Within DFT-PBE, a Sb substitutional on P (Sb_{P}) in Pd₃P₂S₈ (P-3m1) (1 in every 4 substituted) (remark: doubtful: it includes the strain energy of another functional's geometry) is found to have an energy of substitution of 1.44 eV. An As substitutional on Se (As_{Se}) in Hg₄Te₃Se (P-43m) (1 in every 4 substituted) was studied in PET-OMAD-S (machine-learned potential), where its energy of substitution equals 0.89 eV. Y substituting for La in hexagonal La2O3 (P-3m1) (1 in 12) was studied in PET-OMat-S (machine-learned potential), where its energy of substitution equals -0.05 eV. A C substitutional on P (C_{P}) (next to 1 Al and 3 Ga) in AlGaP₂ (R3m) (1 in every 14 substituted) was studied in DFT-PBEsol, where its energy of substitution equals 2.78 eV. An As substitutional on S (As_{S}) in SnMgSTe (R3m) (1 in every 13 substituted) was studied in MACE-MPA-0 (machine-learned potential), where its energy of substitution equals 1.27 eV. Within DFT-PBEsol, a Te substitutional on Cl (Te_{Cl}) in HfCs₂Cl₆ (Fm-3m) (1 in every 24 substituted) (remark: doubtful: it includes the strain energy of another functional's geometry) is found to have an energy of substitution of 3.69 eV. An I substitutional on S (I_{S}) (site 1 of 3) in MoTaS₃Se (P3m1) (1 in every 12 substituted) was studied in DFT-r2SCAN (remark: doubtful: it includes the strain energy of another functional's geometry), where its energy of substitution equals 0.52 eV. Within DFT-PBE, Al substituting for Ge (next to 1 Mo, 5 Si and 4 W) in W2MoGe2Si4 (Cm) (1 in 6) is found to have an energy of substitution of -0.63 eV. Within PBE+D3(BJ), a N substitutional on S (N_{S}) (site 2 of 3) in SnSSe (P3m1) (1 in every 12 substituted) is found to have an energy of substitution of 3.14 eV. Within DFT-PBEsol, an As substitutional on C (As_{C}) in In₄CN₃ (Pm-3m) (1 in every 4 substituted) is found to have an energy of substitution of -0.91 eV. An As substitutional on Ge (As_{Ge}) in SiGe (Iba2) (1 in every 16 substituted) was studied in PET-MAD-S 1.6 (machine-learned potential), where its energy of substitution equals -0.09 eV. Within SevenNet-l3i5 (machine-learned potential), a P substitutional on S (P_{S}) in Cd₂SSe (P3m1) (1 in every 9 substituted) is found to have an energy of substitution of 1.58 eV.